According to rev-vdW-DF2, PtC2O4 (P21/c) has a formation energy of -0.86 eV per atom.
At the HSE06 level, Tl2AuTi (P4/mmm, #123) (remark: doubtful: it includes the strain energy of another functional's geometry) shows a formation energy of 0.09 eV per atom.
According to r²SCAN+rVV10, Al5Pt4Ir (P4/mmm, #123) has a formation energy of -0.97 eV per atom.
According to SevenNet-0 (machine-learned potential), Ni5VAs (P4/mmm, #123) has a formation energy of -0.23 eV per atom.
At the PBEsol level, CuOsC5N6O (I4mm, #107) shows a formation energy of 0.30 eV per atom.
At the PBEsol level, Au7PdNi (P-31m, #162) shows a formation energy of 0.01 eV per atom.
At the OFR2 level, YPd2P2 (P4/nmm) (remark: doubtful: it includes the strain energy of another functional's geometry) shows a formation energy of -0.92 eV per atom.
According to LDA, W3Mo3Ni2 (P4mm) has a formation energy of 0.12 eV per atom.
At the AM05 level, Pb2MgCaP4 (Aem2, #39) (remark: doubtful: it includes the strain energy of another functional's geometry) shows a formation energy of -0.09 eV per atom.
At the PET-OMAD-S (machine-learned potential) level, CaGeTe2 (Fd-3m, #227) shows a formation energy of -0.80 eV per atom.
According to r²SCAN, MoCrPAs3 (Cm, #8) has a formation energy of -0.22 eV per atom.
At the r²SCAN level, Ni6Cu2Zn (Fmmm) shows a formation energy of -0.02 eV per atom.
According to HSE06, SnGe2SSe2 (Imm2, #44) (remark: doubtful: it includes the strain energy of another functional's geometry) has a formation energy of -0.21 eV per atom.
According to SevenNet-0 (machine-learned potential), MgMn5Te6 (P3m1) has a formation energy of -0.24 eV per atom.
According to OFR2, CdIn6Ba2 (P-3m1, #164) (remark: doubtful: it includes the strain energy of another functional's geometry) has a formation energy of -0.43 eV per atom.
At the LDA level, ZnCaSi (P-6m2, #187) shows a formation energy of -0.45 eV per atom.
At the MACE-MPA-0 (machine-learned potential) level, Al4IrCo5WTi (Pmmm, #47) shows a formation energy of -0.42 eV per atom.
At the HSE06 level, SnIrBaO6 (P312, #149) (remark: doubtful: it includes the strain energy of another functional's geometry) shows a formation energy of -1.51 eV per atom.
At the PBEsol level, Li2RuO3 (C2/c) (C2 order with 56% unlike pairs) (remark: doubtful) shows a formation energy of -1.61 eV per atom.
According to SevenNet-0 (machine-learned potential), cubic HfPbO3 (Pm-3m, #221) has a formation energy of -2.58 eV per atom.
At the r²SCAN level, Zn2Mg2BeSeTe4 (Cm, #8) shows a formation energy of -0.76 eV per atom.
According to PBEsol, AgNi2Mo (P4/mmm, #123) has a formation energy of 0.07 eV per atom.
According to SevenNet-l3i5 (machine-learned potential), Bi2CuF8 (C2/m, #12) has a formation energy of -2.15 eV per atom.
According to MS-B86bl, Cd2Ca3Ge4 (C2/m, #12) (remark: doubtful: it includes the strain energy of another functional's geometry) has a formation energy of -0.44 eV per atom.
At the HSE06+D3(BJ) level, C3H5AuFN (P21/m, #11) (remark: doubtful: it includes the strain energy of another functional's geometry) shows a formation energy of -0.18 eV per atom.
At the r²SCAN level, PtCoGeSi (Pmc21, #26) shows a formation energy of -0.44 eV per atom.
According to PET-OMat-S (machine-learned potential), LiTiSe2 (R-3m) has a formation energy of -1.20 eV per atom.
According to AM05, HfAg3KTe4 (P-43m, #215) has a formation energy of -0.46 eV per atom.
According to MS-PBEl, Sn2C3 (Imma) (remark: doubtful: it includes the strain energy of another functional's geometry) has a formation energy of 0.99 eV per atom.
At the MACE-MPA-0+D3(BJ) (machine-learned potential) level, SrCu2Se2 (P-3m1, #164) shows a formation energy of -0.86 eV per atom.
According to HSE06, Ni2RhTa (P4/mmm, #123) has a formation energy of -0.48 eV per atom.
According to PBEsol, LaPbO2Br (I4mm) has a formation energy of -2.35 eV per atom.